Calculated properties

Calculations on K2AgSbBr6 (space group Fm-3m) with GLLB-SC yield a calculated smallest direct gap of 2.628 eV.
With SevenNet-l3i5 (machine-learned potential), we obtain for Al4PAs3 (space group Pmm2, orthorhombic) (biaxially strained by -0.8% in the (001) plane) an energy relative to the unstrained cell of 0.869 meV/atom and a mean in-plane stress, positive in tension of -0.761 GPa.